| formula | space group | method | calculated excess of the least direct gap over the band gap by DD-RSH-CAM [eV] |
|---|---|---|---|
| InF3 | C2/m | DD-RSH-CAM with spin-orbit coupling | 0.16 |
| Li4Sn3O8 | P4132 | DD-RSH-CAM with spin-orbit coupling | 0.00 |
| Rb2AgNbS4 | Fddd | DD-RSH-CAM with spin-orbit coupling | 0.01 |
| MgZn4O5 | P3m1 | DD-RSH-CAM with spin-orbit coupling | 0.00 |
| Ag2SiSe3 | Cmc21 | DD-RSH-CAM with spin-orbit coupling | 0.25 |
| C3O2S2F4 | P21/c | DD-RSH-CAM | 0.00 |
| IrPTe | Pbca | DD-RSH-CAM with spin-orbit coupling | 0.05 |
| InSb3Se6 | P21/m | DD-RSH-CAM with spin-orbit coupling | 0.07 |
| MgO2 | Pa-3 | DD-RSH-CAM | 0.13 |
| Cd3ZnO4 | Pmn21 | DD-RSH-CAM with spin-orbit coupling | 0.00 |
| delafossite CuRhO2 | - | DD-RSH-CAM with spin-orbit coupling | 0.86 |
| Mo2Te3Se | P3m1 | DD-RSH-CAM with spin-orbit coupling | 0.00 |